First-principles data

HSE06 on r2SCAN geometries predicts that an O atom (bonded to 2 In, 1 Ga and 1 Zn; 3.42 Å from the defect) at an O vacancy (charge +2; the missing O was bonded to 1 In, 1 Ga and 1 Zn; nearest metals Zn at 1.7 Å, In at 2.3 Å, Ga at 2.3 Å, Ga at 3.3 Å and Zn at 3.5 Å) in reduced-density amorphous InGaZnO4 (ρ = 4.75 g cm⁻³) (remark: such values missed their lab check; a learned potential made the glass) has a C_Q(¹⁷O) of 3.27 MHz.